DFT results

hexagonal TiMoN2 (#187), ε_[1-100] = +2.4%, uniaxial by PBE => DOS within ~0.2 eV of EF 0.626 states/eV per atom, mean carrier speed at the Fermi energy 2.622 10⁵ m/s, E(ε) − E(0) 6.975 meV/atom, tension-positive uniaxial stress 9.780 GPa
tetragonal Ag2Cd (#139), (001)-plane biaxial strain: -0.75% by r²SCAN => DOS within ~0.2 eV of EF 0.273 states/eV per atom
rhombohedral Tl4C3 (#166) by PW91 => DOS within ~0.2 eV of EF 0.182 states/eV per atom
CsCl-type ZrIr by PBEsol (remark: doubtful) => DOS within ~0.2 eV of EF 1.021 states/eV per atom, mean carrier speed at the Fermi energy 5.078 10⁵ m/s
CdSnO2 (P4/nmm), at 4.5 GPa by PBEsol => DOS within ~0.2 eV of EF 0.191 states/eV per atom
Co3Mn (Pm-3m) by PBEsol (remark: doubtful) => DOS within ~0.2 eV of EF 1.922 states/eV per atom, mean carrier speed at the Fermi energy 2.176 10⁵ m/s
hexagonal VReTe4 (#187), pressurized to 0.5 GPa by r2SCAN+rVV10 => DOS within ~0.2 eV of EF 0.435 states/eV per atom, spin polarisation of the electronic states near the Fermi level 79.12 %, max. atomic spin moment ms 1.482 Bohr magnetons
monoclinic ordered NiSi0.25Ge0.75 (#6), ε_[010] = +1%, uniaxial by PBEsol => DOS within ~0.2 eV of EF 0.294 states/eV per atom, tension-positive uniaxial stress 0.876 GPa
Sb (Pm-3m) by LDA => DOS within ~0.2 eV of EF 0.510 states/eV per atom, mean carrier speed at the Fermi energy 15.56 10⁵ m/s
orthorhombic CuRuRhNiAl4 (#25), [100], [010] shear strain component = +2.25% by r²SCAN => DOS within ~0.2 eV of EF 0.430 states/eV per atom, E(ε) − E(0) 2.666 meV/atom, shear stress 2.942 GPa
cubic GeTe (#216) by rVV10 => DOS within ~0.2 eV of EF 0.219 states/eV per atom, mean carrier speed at the Fermi energy 3.596 10⁵ m/s, energy relative to the rock-salt phase 254.2 meV/atom
orthorhombic HfZrTiN3 (#44), (001)-plane biaxial strain: +1.6% by PBE => DOS within ~0.2 eV of EF 0.408 states/eV per atom, E(ε) − E(0) 8.644 meV/atom, average in-plane normal stress (+ tensile, − compressive) 7.754 GPa
tetragonal PtPdSi (#119), keeping the PtNiSi lattice by optB88-vdW => DOS within ~0.2 eV of EF 0.388 states/eV per atom, mean carrier speed at the Fermi energy 7.228 10⁵ m/s
δ-NbN, pressurized to 10 GPa by rev-vdW-DF2 => DOS within ~0.2 eV of EF 0.438 states/eV per atom, mean carrier speed at the Fermi energy 8.857 10⁵ m/s
tetragonal ordered Si0.5Ge0.5 (#119) by PBEsol => DOS within ~0.2 eV of EF 0.358 states/eV per atom, mean carrier speed at the Fermi energy 13.26 10⁵ m/s
HfMoCN (P3m1) by PBEsol => DOS within ~0.2 eV of EF 0.355 states/eV per atom, mean carrier speed at the Fermi energy 3.980 10⁵ m/s
Sr2Ti2Sb2OF2 (I4/mmm), +1% biaxial strain in the (001) plane by PBE => DOS within ~0.2 eV of EF 0.406 states/eV per atom, E(ε) − E(0) 1.672 meV/atom, average in-plane normal stress (+ tensile, − compressive) 1.413 GPa
WC-type MoP, ε_[11-20] = +3.6%, uniaxial by r²SCAN => DOS within ~0.2 eV of EF 0.422 states/eV per atom, mean carrier speed at the Fermi energy 5.774 10⁵ m/s
monoclinic CoRuNi2Ge4 (#6) by PBE => DOS within ~0.2 eV of EF 0.391 states/eV per atom
trigonal Ni2NBr (#156), pressurized to 5 GPa by r2SCAN+rVV10 => DOS within ~0.2 eV of EF 0.913 states/eV per atom
La2TiCoS6 (Fm-3m) by PBE (remark: doubtful) => DOS within ~0.2 eV of EF 0.256 states/eV per atom, spin polarisation of the electronic states near the Fermi level 35.81 %, max. atomic spin moment ms 0.558 Bohr magnetons
Sn2Al (I4/mmm), -3% uniaxial strain along [110] by r2SCAN+rVV10 => DOS within ~0.2 eV of EF 0.503 states/eV per atom
tetragonal Ba2HfTaO6 (#123), ε_[001] = -3.6%, uniaxial by PBEsol (remark: doubtful: the k-mesh, or the interpolation on it, may be too coarse) => DOS within ~0.2 eV of EF 0.191 states/eV per atom
eta2-AlCu (#12), input structure in space group C2/m by PBEsol => DOS within ~0.2 eV of EF 0.204 states/eV per atom
ZrWN (P3m1) by LDA => DOS within ~0.2 eV of EF 0.325 states/eV per atom, mean carrier speed at the Fermi energy 6.078 10⁵ m/s
tetragonal HfVN2 (#123) by r²SCAN => DOS within ~0.2 eV of EF 0.348 states/eV per atom, mean carrier speed at the Fermi energy 4.923 10⁵ m/s
monoclinic WP2 (#12), ε_[001] = +1%, uniaxial by optB88-vdW => DOS within ~0.2 eV of EF 0.259 states/eV per atom
Hf2Si3C3Sn2 (R3m), on the lattice of Ge2Si3C3Sn2 by PBEsol => DOS within ~0.2 eV of EF 0.271 states/eV per atom
Ru, (10-10)-plane biaxial strain: +0.75% by LDA => DOS within ~0.2 eV of EF 0.786 states/eV per atom, mean carrier speed at the Fermi energy 6.665 10⁵ m/s, E(ε) − E(0) 2.983 meV/atom, average in-plane normal stress (+ tensile, − compressive) 5.610 GPa
orthorhombic VWGe2Si2 (#38) by PBEsol => DOS within ~0.2 eV of EF 0.344 states/eV per atom
orthorhombic NaLaTi2Se6 (#38) by LDA (remark: doubtful) => DOS within ~0.2 eV of EF 0.163 states/eV per atom
L12 PdCu3, (001)-plane biaxial strain: +1% by PBEsol => DOS within ~0.2 eV of EF 0.376 states/eV per atom, E(ε) − E(0) 1.140 meV/atom, average in-plane normal stress (+ tensile, − compressive) 1.544 GPa